Ru(0001) (clean surface), Si atom (in ClSi; bonded to Cl, and to 3 Ru of the surface) of reacted Si2Cl6 (split into ClSi (on Ru), 3 × Cl (on Ru) and Cl2Si (on Ru)), coverage 0.99 × 10¹⁴ cm⁻² by r2SCAN on r2SCAN+rVV10 geometries (remark: other products may be lower) => Si Bader charge (ground state) 1.31 e, Si Bader charge (core-hole state, incl. hole charge) 0.43 e, change in adsorbate Bader electron population from the ground state to the core-hole state (overestimates electron transfer) 1.62
4H-SiC (P63mc, hexagonal), pair made of a substitutional B impurity at the Si site and a C interstitial (B_Si–C_i), 4H, q = +1, Si site (4 × C at 1.88–1.89 Å) by DFT-r2SCAN => mean QTAIM charge q(Si) of 4 atoms 3.1 Å from the centre of the defect 2.75 e, Q_C (Bader, single atom at r = 3.1 Å from the defect centre) -2.73 e, mean QTAIM charge q(Si) of 4 atoms 3.2 Å from the centre of the defect 2.74 e, Q_C (Bader, single atom at r = 3.7 Å from the defect centre) -2.73 e
bare Si(100), with buckled dimers (p(2×2)), surface Si atom (bonded to 3 Si, and to O of the adsorbate; 0.3 Å below the adsorbate-free surface's top heavy atom) beside reacted CF3COOH (split into C2F3O2 (on Si) and H (on Si)), coverage 0.85 per nm² by r2SCAN on r2SCAN+rVV10 geometries (remark: other products may be lower) => Si Bader charge (ground state) 0.78 e, Si Bader charge (core-hole state, incl. hole charge) -0.22 e
sinoite (Si2N2O), substitutional C impurity at the N site (C_N), charge +1, atom: Si with 1 O at 1.61 Å, 2 N at 1.71 to 1.72 Å and 1 C at 1.84 Å, 1.8 Å from the defect by DFT-r2SCAN => net Bader charge on Si in the ground state 3.08 e
beta-Si3N4, pair made of a substitutional O impurity at the N site and a substitutional P impurity at the Si site (O_N–P_Si), charge 0, on the N site with 3 Si at 1.73 Å, atom: Si with 1 O at 1.64 Å and 3 N at 1.73 Å, 1.6 Å from the defect by DFT-r2SCAN => net Bader charge on Si in the ground state 3.12 e, change in Si Bader charge relative to the perfect crystal 0.04 e
dehydrated a-SiO2 surface carrying free OH groups (1.4 per nm²) alongside strained, exposed Si atoms, surface Si atom (bonded to 3 O, and to C of the adsorbate; 1.4 Å below the adsorbate-free surface's top heavy atom) beside reacted AlMe3 (split into C2H6Al (on O) and CH3 (on Si)), coverage 0.69 × 10¹⁴ cm⁻² by r2SCAN on r2SCAN+rVV10 geometries (remark: one small patch, and a learned potential made the glass; the surface is metastable, as it has a lower form; other products may be lower) => Si Bader charge (ground state) 3.11 e, Si Bader charge (core-hole state, incl. hole charge) 2.96 e
clean NiAl(110), Si atom (bonded to 3 H, and to 2 Ni of the surface) of intact adsorbed SiH3, coverage 1.08 × 10¹⁴ cm⁻² by r2SCAN on r2SCAN+rVV10 geometries => Si Bader charge (ground state) 1.69 e, Si Bader charge (core-hole state, incl. hole charge) 0.61 e, change in adsorbate Bader electron population from the ground state to the core-hole state (overestimates electron transfer) 1.11
clean CoSi2(111) surface with Si–Co–Si trilayer termination, surface Si atom (bonded to 3 Co and 3 Si, and to C of the adsorbate; 0.1 Å below the adsorbate-free surface's top heavy atom) beside intact adsorbed CF3, coverage 0.91 × 10¹⁴ cm⁻² by r2SCAN on r2SCAN+rVV10 geometries (remark: at best metastable, as a reacted form is lower) => Si Bader charge (ground state) 0.95 e, Si Bader charge (core-hole state, incl. hole charge) -0.04 e